Computed values

Within r²SCAN, Cu2 Ge1 Sn1 Y2 (P3m1) is found to have a states at the Fermi level per eV per atom of its element (Y 4d) of 0.22, a states at the Fermi level per eV per atom of its element (Cu 3d) of 0.041, a states at the Fermi level per eV per atom of its element (Sn 5s) of 0.003, a states at the Fermi level per eV per atom of its element (Sn 5p) of 0.073, a states at the Fermi level per eV per atom of its element (Ge 4s) of 0.003 and a states at the Fermi level per eV per atom of its element (Ge 4p) of 0.064.

hexagonal Laves phase TaCr2 was studied in r²SCAN, where its states at the Fermi level per eV per atom of its element (Ta 5d) equals 0.47 and its states at the Fermi level per eV per atom of its element (Cr 3d) equals 0.83.

Within r²SCAN, Ir6 Mo1 Rh1 (P-6m2) is found to have a states at the Fermi level per eV per atom of its element (Mo 4d) of 0.74, a states at the Fermi level per eV per atom of its element (Rh 4d) of 1.44 and a states at the Fermi level per eV per atom of its element (Ir 5d) of 0.87.

Within r²SCAN, Pd5As (C2/m) is found to have a states at the Fermi level per eV per atom of its element (Pd 4d) of 0.43, a states at the Fermi level per eV per atom of its element (As 4s) of 0.085 and a states at the Fermi level per eV per atom of its element (As 4p) of 0.40.

Au11 Ba1 Zn1 (C2/m) was studied in r²SCAN, where its states at the Fermi level per eV per atom of its element (Ba 5d) equals 0.36, its states at the Fermi level per eV per atom of its element (Au 5d) equals 0.080 and its states at the Fermi level per eV per atom of its element (Zn 3d) equals 0.007.

Within r²SCAN, B1 Pt4 (R-3m) is found to have a states at the Fermi level per eV per atom of its element (Pt 5d) of 0.63 and a states at the Fermi level per eV per atom of its element (B 2p) of 0.12.

Within r²SCAN, Bi1 P1 Sc4 Te2 (P2/m) is found to have a states at the Fermi level per eV per atom of its element (Sc 3d) of 0.90, a states at the Fermi level per eV per atom of its element (Bi 6s) of 0.005, a states at the Fermi level per eV per atom of its element (Bi 6p) of 0.081, a states at the Fermi level per eV per atom of its element (P 3p) of 0.044, a states at the Fermi level per eV per atom of its element (Te 5s) of 0.004 and a states at the Fermi level per eV per atom of its element (Te 5p) of 0.082.

HfZrRhZn (P4mm) was studied in r²SCAN, where its states at the Fermi level per eV per atom of its element (Hf 5d) equals 0.57, its states at the Fermi level per eV per atom of its element (Zr 4d) equals 0.88, its states at the Fermi level per eV per atom of its element (Rh 4d) equals 0.50 and its states at the Fermi level per eV per atom of its element (Zn 3d) equals 0.011.

Ga4 Ir3 Sr2 Zn1 (P-4m2) was studied in r²SCAN, where its states at the Fermi level per eV per atom of its element (Sr 4d) equals 0.33, its states at the Fermi level per eV per atom of its element (Ir 5d) equals 0.53, its states at the Fermi level per eV per atom of its element (Zn 3d) equals 0.014, its states at the Fermi level per eV per atom of its element (Ga 4s) equals 0.072 and its states at the Fermi level per eV per atom of its element (Ga 4p) equals 0.38.

Ag1 Au1 Zn2 (Cm) was studied in r²SCAN, where its states at the Fermi level per eV per atom of its element (Ag 4d) equals 0.032, its states at the Fermi level per eV per atom of its element (Au 5d) equals 0.054 and its states at the Fermi level per eV per atom of its element (Zn 3d) equals 0.005.

Within r²SCAN, Au6 Cu2 Mn1 (C2/m) is found to have a states at the Fermi level per eV per atom of its element (Mn 3d) of 0.28, a states at the Fermi level per eV per atom of its element (Cu 3d) of 0.10 and a states at the Fermi level per eV per atom of its element (Au 5d) of 0.075.

Within r²SCAN, In2 Ni3 Te2 (R-3m) is found to have a states at the Fermi level per eV per atom of its element (Ni 3d) of 0.68, a states at the Fermi level per eV per atom of its element (In 5s) of 0.13, a states at the Fermi level per eV per atom of its element (In 5p) of 0.19, a states at the Fermi level per eV per atom of its element (Te 5s) of 0.008 and a states at the Fermi level per eV per atom of its element (Te 5p) of 0.31.

Within r²SCAN, Ca3 Ga2 Mg1 (P4/mmm) is found to have a states at the Fermi level per eV per atom of its element (Ca 3d) of 0.44, a states at the Fermi level per eV per atom of its element (Ga 4s) of 0.027 and a states at the Fermi level per eV per atom of its element (Ga 4p) of 0.58.

Within r²SCAN, Sr2Ag3Zn5 (P-4m2) is found to have a states at the Fermi level per eV per atom of its element (Sr 4d) of 0.75, a states at the Fermi level per eV per atom of its element (Ag 4d) of 0.033 and a states at the Fermi level per eV per atom of its element (Zn 3d) of 0.006.

Within r²SCAN, In1 Pt1 Zn1 Zr1 (F-43m) is found to have a states at the Fermi level per eV per atom of its element (Zr 4d) of 0.62, a states at the Fermi level per eV per atom of its element (Pt 5d) of 0.21, a states at the Fermi level per eV per atom of its element (Zn 3d) of 0.007, a states at the Fermi level per eV per atom of its element (In 5s) of 0.044 and a states at the Fermi level per eV per atom of its element (In 5p) of 0.23.

Within r²SCAN, CaLa (Pmmn) is found to have a states at the Fermi level per eV per atom of its element (Ca 3d) of 0.37, a states at the Fermi level per eV per atom of its element (La 5d) of 0.98 and a states at the Fermi level per eV per atom of its element (La 4f) of 0.074.

TiTa2S6 (C2/m) was studied in r²SCAN+rVV10, where its states at the Fermi level per eV per atom of its element (Ti 3d) equals 0.93, its states at the Fermi level per eV per atom of its element (Ta 5d) equals 0.85 and its states at the Fermi level per eV per atom of its element (S 3p) equals 0.15.

Ag1 Mg1 Pd4 (Cmmm) was studied in r²SCAN, where its states at the Fermi level per eV per atom of its element (Pd 4d) equals 0.50 and its states at the Fermi level per eV per atom of its element (Ag 4d) equals 0.047.

Within r²SCAN, Al1 La1 Pd6 (P4/mmm) is found to have a states at the Fermi level per eV per atom of its element (La 5d) of 0.33, a states at the Fermi level per eV per atom of its element (La 4f) of 0.022, a states at the Fermi level per eV per atom of its element (Pd 4d) of 0.34 and a states at the Fermi level per eV per atom of its element (Al 3p) of 0.12.

Au4 Cu1 Hf1 (C2/m) was studied in r²SCAN, where its states at the Fermi level per eV per atom of its element (Hf 5d) equals 1.20, its states at the Fermi level per eV per atom of its element (Cu 3d) equals 0.19 and its states at the Fermi level per eV per atom of its element (Au 5d) equals 0.085.

Within r²SCAN, La3RhPdPtSn3 (P-6) is found to have a states at the Fermi level per eV per atom of its element (La 5d) of 0.37, a states at the Fermi level per eV per atom of its element (La 4f) of 0.050, a states at the Fermi level per eV per atom of its element (Rh 4d) of 0.23, a states at the Fermi level per eV per atom of its element (Pd 4d) of 0.093, a states at the Fermi level per eV per atom of its element (Pt 5d) of 0.12 and a states at the Fermi level per eV per atom of its element (Sn 5s) of 0.012.

Within r²SCAN, Sc2Pt4AlSi (Amm2) is found to have a states at the Fermi level per eV per atom of its element (Sc 3d) of 0.36, a states at the Fermi level per eV per atom of its element (Pt 5d) of 0.13, a states at the Fermi level per eV per atom of its element (Al 3p) of 0.28 and a states at the Fermi level per eV per atom of its element (Si 3p) of 0.23.

ScMnCoB2 (I-4m2) was studied in r²SCAN, where its states at the Fermi level per eV per atom of its element (Sc 3d) equals 0.40, its states at the Fermi level per eV per atom of its element (Mn 3d) equals 0.50, its states at the Fermi level per eV per atom of its element (Co 3d) equals 0.66 and its states at the Fermi level per eV per atom of its element (B 2p) equals 0.20.

CaNbGe3 (P63/mmc) was studied in r²SCAN, where its states at the Fermi level per eV per atom of its element (Ca 3d) equals 0.094, its states at the Fermi level per eV per atom of its element (Nb 4d) equals 0.60, its states at the Fermi level per eV per atom of its element (Ge 4s) equals 0.021 and its states at the Fermi level per eV per atom of its element (Ge 4p) equals 0.15.

Within r²SCAN, CaLa2Y4 (R-3m) is found to have a states at the Fermi level per eV per atom of its element (Ca 3d) of 0.41, a states at the Fermi level per eV per atom of its element (La 5d) of 0.54, a states at the Fermi level per eV per atom of its element (La 4f) of 0.086 and a states at the Fermi level per eV per atom of its element (Y 4d) of 0.87.

TiV5Pt2 (P-4m2) was studied in r²SCAN, where its states at the Fermi level per eV per atom of its element (Ti 3d) equals 0.42, its states at the Fermi level per eV per atom of its element (V 3d) equals 1.07 and its states at the Fermi level per eV per atom of its element (Pt 5d) equals 0.29.

Sr2Pd3PtSb4 (P-4m2) was studied in r²SCAN, where its states at the Fermi level per eV per atom of its element (Sr 4d) equals 0.34, its states at the Fermi level per eV per atom of its element (Pd 4d) equals 0.24, its states at the Fermi level per eV per atom of its element (Pt 5d) equals 0.40, its states at the Fermi level per eV per atom of its element (Sb 5s) equals 0.049 and its states at the Fermi level per eV per atom of its element (Sb 5p) equals 0.44.

Bi1 Hf1 Sn1 (P4/nmm) was studied in r²SCAN+rVV10, where its states at the Fermi level per eV per atom of its element (Hf 5d) equals 0.62, its states at the Fermi level per eV per atom of its element (Sn 5s) equals 0.035, its states at the Fermi level per eV per atom of its element (Sn 5p) equals 0.20, its states at the Fermi level per eV per atom of its element (Bi 6s) equals 0.021 and its states at the Fermi level per eV per atom of its element (Bi 6p) equals 0.32.

As3 Cu1 Zr2 (P-4m2) was studied in r²SCAN, where its states at the Fermi level per eV per atom of its element (Zr 4d) equals 0.39, its states at the Fermi level per eV per atom of its element (Cu 3d) equals 0.14, its states at the Fermi level per eV per atom of its element (As 4s) equals 0.006 and its states at the Fermi level per eV per atom of its element (As 4p) equals 0.22.

GdPo (P-6m2) was studied in r²SCAN+rVV10, where its states at the Fermi level per eV per atom of its element (Gd 5d) equals 0.21, its states at the Fermi level per eV per atom of its element (Gd 4f) equals 0.013 and its states at the Fermi level per eV per atom of its element (Po 6p) equals 0.010.

Co4 Si2 Zr1 (P42/mnm) was studied in r²SCAN, where its states at the Fermi level per eV per atom of its element (Zr 4d) equals 0.73, its states at the Fermi level per eV per atom of its element (Co 3d) equals 0.87 and its states at the Fermi level per eV per atom of its element (Si 3p) equals 0.22.

Within r²SCAN, Ag3 Ba1 Mg2 (Cmcm) is found to have a states at the Fermi level per eV per atom of its element (Ba 5d) of 0.96 and a states at the Fermi level per eV per atom of its element (Ag 4d) of 0.029.